DFT results

Within HSE06, a Si vacancy with added H near the interface of HfSiO4 on Si(001) (3.1 Å into the Si from interface 1, the upper (001) face of Si against HfSiO4) (remark: one site in one model; includes a wider rearrangement of the stack; the defect moves or rebonds away from this site; its depth differs with its charge; not checked against measurements) is found to have a binding energy (positive if bound) relative to interstitial H 7.9 Å into the Si (Fermi level at the VBM of Si) of 0.74 eV.